DFT results

Crystal & Case & Theory & Remark & q_Bader of that O [e] \\
\hline
interstitial O in amorphous InGaZnO4 & charge -1, with O bonded to Zn at 1.94 Å, Zn at 1.97 Å, Zn at 2.04 Å, Zn at 2.05 Å & r2SCAN & a learned potential made the glass & -1.16 \\